DFT results

When the (10-10) surface of Ti2VCN2 (space group P-3m1) (10.4 Å film) is calculated with PBE (remark: doubtful), the surface formation energy is 2.56 J m⁻².